DFT results

r²SCAN+rVV10 run on bare Cu(111), surface Cu atom (bonded to 9 Cu, and to Cl and Mo of the adsorbate; 0.1 Å above the adsorbate-free surface's top heavy atom) beside the adsorbed product of the step MoOCl4 → MoOCl3* + Cl*, coverage 1.14 per nm² (remark: may be in another magnetic state; the product may have lower forms) finished: minimum bond distance r_min(Cu–Cu) = 2.50 Å, maximum bond distance r_max(Cu–Cu) = 2.60 Å, bond length between surface Cu and adsorbate Cl = 2.43 Å, bond length between surface Cu and adsorbate Mo = 3.08 Å